Computed values

Within HSE06 hybrid DFT, AgAl₄BS₈ [F4̄3m] is found to have a calculated direct gap E_g^dir of 0.86 eV.
Within r²SCAN+rVV10, SbTeTh [P4/nmm] is found to have a V/N of 29.8 Å³ per atom.
Hg₂Se₄Sn [I4̄] was studied in HSE06 hybrid DFT, where its calculated direct gap E_g^dir equals 1.01 eV and its calculated E_gap with SO coupling equals 0.87 eV.
MnO(OH)₂ (manganese(IV) oxyhydroxide) [Cm] was studied in r²SCAN+U, where its calculated direct gap E_g^dir equals 2.37 eV.